DFT results

compound	space group	case	method	remark	result
TaFeRuGa	F-43m	-	r2SCAN	-	electronic permittivity 31.7; ionic permittivity 23.6; refractive index 5.63; birefringence 0.000; reflectance below the gap 0.488; electronic polarisability 11.9 Å³ per formula unit
ZnMgSrF₆	P3̄1c	-	r2SCAN	-	electronic permittivity 2.07; ionic permittivity 4.62; refractive index 1.44; birefringence 0.010; reflectance below the gap 0.032; electronic polarisability 7.84 Å³ per formula unit
La₃SiN₄F	Pnma	hole carriers	r2SCAN + SOC	-	highest power factor over relaxation time (300 K) 14 ×10¹⁰ W/(m K² s); highest power factor over relaxation time (600 K) 22 ×10¹⁰ W/(m K² s); highest power factor over relaxation time (900 K) 24 ×10¹⁰ W/(m K² s)
ZnCaSrAs₂	Cmc2₁	at 600 K	r2SCAN+rVV10	-	lattice thermal conductivity within one 100 nm grain (a) 1.5 W/(m K); lattice thermal conductivity within one 100 nm grain (b) 0.92 W/(m K); lattice thermal conductivity within one 100 nm grain (c) 1.1 W/(m K)
pyrochroite manganese dihydroxide	P3̄m1	-	r2SCAN+U+rVV10 and HSE06	-	highest polar longitudinal frequency 3782 cm-1
C₈H₁₀N₄NiO₆S₂	P1̄	-	r2SCAN+rVV10	-	mean on site force constant (Ni) 158 N/m; mean on site force constant (C) 800 N/m; mean on site force constant (O) 455 N/m; mean on site force constant (N) 806 N/m; mean on site force constant (H) 241 N/m; mean on site force constant (S) 221 N/m
Fe₄NiCuO₈	C2/m	-	r2SCAN+U and HSE06	-	electronic permittivity 5.43; ionic permittivity 8.63; refractive index 2.33; birefringence 0.087; reflectance below the gap 0.159; electronic polarisability 20.9 Å³ per formula unit
BiCa₃O₃Cl₃	Pnma	at 300 K	r2SCAN	-	frequency below which heat is carried (50%) 58 cm-1; frequency below which heat is carried (90%) 375 cm-1
cadmium hexacyanoruthenate(II)	P3̄1m	-	r2SCAN	-	rms displacement at 298 K (N, c) 0.129 Å; rms displacement at 298 K (N, perpendicular to c) 0.133 Å
zinc hydroxide fluoride	Pnma	-	r2SCAN	without LO-TO splitting	highest zone-center phonon frequency 3686 cm-1
ZnCdTe₂	P3m1	n-type conduction	HSE06 + SOC	-	Seebeck coefficient at 600 K (doping 1e+18 per cm³) -310 μV/K; Seebeck coefficient at 600 K (doping 1e+19 per cm³) -137 μV/K; Seebeck coefficient at 600 K (doping 1e+20 per cm³) -45 μV/K
TeO3	P6322	-	r2SCAN	-	powder d 0.00 pm/V; largest d with pump and harmonic polarised alike 0.00 pm/V
ScAuO₂	R3̄m	-	r2SCAN	-	highest polar longitudinal frequency 696 cm-1
HgNd₂O₄	C2/m	-	r2SCAN	-	rms displacement at 298 K (Nd, a) 0.070 Å; rms displacement at 298 K (Nd, b) 0.067 Å; rms displacement at 298 K (Nd, c) 0.070 Å; rms displacement at 298 K (Hg, a) 0.077 Å; rms displacement at 298 K (Hg, b) 0.108 Å; rms displacement at 298 K (Hg, c) 0.077 Å
Sc₃As₂Se	Immm	-	r2SCAN	-	electron phonon coupling lambda 0.21; three lowest branches share of lambda 11 %; superconducting temperature 0.00 K; superconducting temperature anisotropic 0.00 K; Sommerfeld coefficient with phonon enhancement 5.2 mJ/(K² mol of formula units); states of both spins at Fermi level 0.30 per eV per atom
Ba2LuSbO6	Fm-3m	electrons	r2SCAN + SOC	-	Seebeck coefficient at 900 K (doping 1e+18 per cm³) -514 μV/K; Seebeck coefficient at 900 K (doping 1e+19 per cm³) -319 μV/K; Seebeck coefficient at 900 K (doping 1e+20 per cm³) -145 μV/K